Task: estimate the r²SCAN+U result for V3O5 [P2/c].
Answer: mean V on-site force constant 323 N/m and mean O on-site force constant 208 N/m

Q: What does r²SCAN+SOC give for n-type carriers in rhombohedral Ca3SiO5?
A: The S (900 K, doping 1e+18 cm⁻³) is -555 μV K⁻¹, the S (900 K, doping 1e+19 cm⁻³) is -358 μV K⁻¹ and the S (900 K, doping 1e+20 cm⁻³) is -173 μV K⁻¹.